SO2 [Aea2, #41], -1% axial strain in the [010] direction | HSE06+D3 | calculated min. direct gap 5.188 eV | direction-averaged hole mass m_h (harmonic mean) 2.011 mₑ | ΔE vs. the undeformed cell 0.130 meV atom⁻¹ | σ_uniaxial (tensile > 0) -0.093 GPa
CdSnO2 [Pmm2, #25], external pressure of 8 GPa | HSE06+D3(BJ) | calculated band gap 0.73 eV
YIn3Ge4O14 [R-3m, #166] | HSE06 | E_form -1.98 eV/atom
PdInSn [R3m] | LDA (remark: doubtful: it includes the strain energy of another functional's geometry) | E_form -0.20 eV/atom
C4H8N3O4P [P1], at 3 GPa | rVV10 | calculated band gap 3.18 eV
PbSnZnSe3 [I4mm, #107], external pressure of 3 GPa | r2SCAN | unit-cell parameter a 4.157 angstrom | length of lattice vector c 17.09 angstrom | mass per unit volume 7.062 g/cm³ | nearest-neighbor distance averaged over all atoms 2.596 angstrom | minimum first-shell coordination distance d_min of Zn 2.440 angstrom | maximum distance from Zn to its first-shell neighbors 2.482 angstrom
dolomite-type MgCdC2O6 [R-3], -4.5% uniaxial strain along [11-20], other dimensions held | HSE06 | average electron effective mass 0.92 mₑ
Nb6GaBi [Pm-3, #200] | r2SCAN | E_form -0.11 eV/atom